the gas-phase dissociative electron attachment e⁻ + Mo(iPr)F5 → MoF5⁻ + iPr
functional: PBE0-D3(BJ)//ωB97X-D3(BJ)
remark: not checked against measurements
thermochemical threshold Eth(0 K): -2.18 eV

electron-attachment-induced cleavage of vapor-phase MoO₂ClBr into neutral MoO₂Cl and the atomic bromine anion
functional: ωB97M-V//ωB97X-D3(BJ)
remark: not checked against measurements
thermochemical threshold Eth(0 K): 0.16 eV

ion-pair production in the gas phase (e + AlFCl → AlF⁺ + Cl⁻ + e)
functional: CCSD(T)//ωB97X-D3(BJ)
remark: not checked against measurements
thermochemical threshold Eth(0 K): 8.99 eV

MoF₄ + S⁺ + 2e⁻ channel in the electron ionization of gas-phase MoSF₄
functional: B2GP-PLYP-D3(BJ)//ωB97X-D3(BJ)
remark: not checked against measurements
thermochemical threshold Eth(0 K): 14.37 eV

the gas-phase dissociative ionization e⁻ + SiMe2(OiPr) → SiMe2 + OiPr⁺ (rearranged) + 2 e⁻
functional: ωB97M-V//ωB97X-D3(BJ)
remark: not checked against measurements
thermochemical threshold Eth(0 K): 9.24 eV

SnFBr₂ + Br⁺ + 2e⁻ channel in the electron ionization of gas-phase SnFBr₃
functional: ωB97M-V//ωB97X-D3(BJ)
remark: not checked against measurements
thermochemical threshold Eth(0 K): 14.62 eV

ScBr₂ + Br⁺ + 2e⁻ channel in the electron ionization of gas-phase ScBr₃
functional: PBE0-D3(BJ)//ωB97X-D3(BJ)
remark: not checked against measurements
thermochemical threshold Eth(0 K): 16.22 eV

gas-phase dissociative electron attachment e⁻ + Nb(NEt2)3 → Nb(NEt2)2 + NEt2⁻
functional: B2GP-PLYP-D3(BJ)//ωB97X-D3(BJ)
remark: not checked against measurements
thermochemical threshold Eth(0 K): 2.69 eV